DFT results

We ran transition-state theory on r2SCAN+rVV10 on the reaction O-H* + Ru(tmm)(CO)3 → O-Ru(CO)3(tmm·H)* (Ru(tmm)(CO)3 = tricarbonyl(trimethylenemethane)ruthenium) at a full inhibitor layer of aniline (bound by aniline → C6H6N* + H*; 1.4 per nm²), less one molecule per cell, on dried a-SiO2 with strained, exposed Si sites and 1.4 free OH/nm² (1.45 nm² cell, gas at 10 Pa) (remark: not checked against measurements; one patch of a glass that a learned potential made; the product can fall back, so it assumes a further step that takes 1 s; the slab has a lower form; with estimated vibrations) and found that its common logarithm of the net per-site reaction rate in s⁻¹ at 150 °C, competition from other reactions ignored is -6.3, its common logarithm of the net per-site reaction rate in s⁻¹ at 250 °C, competition from other reactions ignored is -5.9 and its common logarithm of the net per-site reaction rate in s⁻¹ at 350 °C, competition from other reactions ignored is -7.1.